Computed values

| Formula | Theory | Hirshfeld charge of Ta in the first product [e] | new N–H bond length in the second product [angstrom] | Mayer bond order of the second product's new nitrogen–hydrogen bond | Partial atomic charge of nitrogen in the second product (Hirshfeld method) [e] |
|---|---|---|---|---|---|
| gas-phase abstraction pathway from Ta(CH₃)₃Cl₂ + NH₂ to Ta(CH₂)(CH₃)₂Cl₂ + NH₃ | ωB97X-D3(BJ) | 0.65 | 1.01 | 1.00 | -0.33 |